{"compound": "Pt3In on AlGaN2(10-10)", "method": "DFT-r2SCAN", "interfacial energy per unit area (γ_int) [J m-2]": 1.74}
{"compound": "Mg4Ta2O9(0001)/WSe2(0001) heterointerface", "method": "r²SCAN+rVV10 with HSE06 band edges", "VBM of Mg4Ta2O9 relative to WSe2 [eV]": -0.93, "CBM of Mg4Ta2O9 relative to WSe2 [eV]": 3.54}
{"compound": "P63/mmc MoS2(0001) on I-42d AgAlS2(101)", "method": "r²SCAN+rVV10", "work of interfacial separation [J m-2]": 0.31, "closest atomic contact across the interface [Å]": 2.72, "interfacial dipole shift [eV]": -0.32}
{"compound": "CeO2(110) on a Cs2PtC2(10-10) substrate", "method": "r²SCAN+rVV10", "work of interfacial separation [J m-2]": 0.54, "closest atomic contact across the interface [Å]": 2.88, "interfacial dipole shift [eV]": 1.27}
{"compound": "3C-SiC(100) with a ScPt3 overlayer", "method": "r²SCAN with HSE06 band edges", "remark": "this method failed its lab check", "n-type SBH [eV]": 0.81, "p-type SBH [eV]": 1.41}
{"compound": "P6/mmm TaB2(10-11) on F-43m ScNiBi(110)", "method": "r²SCAN+rVV10", "remark": "this method failed a lab check: work of separation", "work of interfacial separation [J m-2]": 2.27}
{"compound": "Pm-3m LaAlO3(110), distorted by relaxation, on Fm-3m Ir(110)", "method": "r²SCAN+rVV10", "remark": "this method missed its lab check", "out-of-plane static dielectric constant of the film material (bulk value)": 29.5, "electronic contribution to the film material's bulk dielectric constant along the normal": 4.48}
{"compound": "Pt3Si on AlGaN2(10-10)", "method": "r²SCAN with HSE06 band edges", "remark": "this method failed its lab check", "n-type SBH [eV]": 1.85, "p-type SBH [eV]": 2.34}
{"compound": "MgF2(100) on a ML MoS2 substrate", "method": "r²SCAN+rVV10", "remark": "an idealized interface; this method failed its lab check", "inverse areal capacitance of the interface with ions held fixed [m²/F]": 16.2, "extra SiO₂-equivalent thickness with electronic screening only [Å]": 5.6}
{"compound": "Au(111) on top of B-ended aluminium diboride-structured ScB2(11−21)", "method": "r²SCAN+rVV10", "work of separation (WoS) [J m-2]": 2.99, "work of adhesion (lesser of the work of separation and twice the metal surface energy) [J m-2]": 2.45, "contact angle (CA) [deg]": 0, "equilibrium interfacial distance d0 [Å]": 1.62}
{"compound": "PdSb2(100) on a monoclinic ZrO2(11-1) substrate", "method": "r²SCAN+rVV10", "closest atomic contact across the interface [Å]": 2.07, "interfacial dipole shift [eV]": 0.21}
{"compound": "BiLuO3/LaScO3 on BiLuO3(001)", "method": "a dielectric-dependent hybrid with spin–orbit coupling", "remark": "this method failed a lab check: barrier for electrons", "CBM of LaScO3 relative to BiLuO3 [eV]": 1.551}
{"compound": "TaV2 on H-terminated diamond(001)", "method": "r²SCAN with HSE06 band edges", "remark": "this method failed its lab check", "n-type SBH [eV]": 3.97, "p-type SBH [eV]": 1.33}
{"compound": "Ca2Si(011)/ZnTe(110) heterointerface", "method": "r²SCAN+rVV10 with HSE06 band edges", "VBM of Ca2Si relative to ZnTe [eV]": 0.63, "CBM of Ca2Si relative to ZnTe [eV]": -0.72}
{"compound": "Pt(001) on top of ζ-Fe2N-structured Mo2C(110)", "method": "r²SCAN+rVV10", "equilibrium interfacial distance d0 [Å]": 1.78}
{"compound": "a-Si0.7Sc0.3O1.85/GaN stack", "method": "DFT-r2SCAN", "remark": "a learned potential made the glass", "dielectric layer mass density [g/cc]": 2.528, "optical dielectric constant of the insulator": 2.528}